aluminum (110) (clean starting surface, added bromine coverage 4.4 nm⁻²), recoil ejection of AlBr from the surface, recoil: 3.15 eV to whole AlBr, direction: outward normal, Al-Al bonds to surface: 7, depth of group's Al below highest atom: 2.31 Å, cell: 0.90 nm², temperature: 0 K, one trajectory
functional: r2SCAN molecular dynamics
kinetic energy of the AlBr along the normal (at 23.21 fs): 2.79 eV
kinetic energy of the AlBr along the normal (at 46.58 fs): 2.18 eV
kinetic energy of the AlBr along the normal (at 73.85 fs): 1.56 eV
kinetic energy of the AlBr along the normal (at 105.02 fs): 1.07 eV
kinetic energy of the AlBr along the normal (at 147.87 fs): 0.63 eV
kinetic energy of the AlBr along the normal (at 202.41 fs): 0.32 eV